Q: What does rev-vdW-DF2 give for HBr adsorbed on the clean Cu(110) surface (coverage 0.93 per nm², reacted: split into Br (on Cu) and H (on Cu), 1 Br-H bond opened)?
A: The shortest bond from adsorbate Br to surface Cu is 2.39 Å.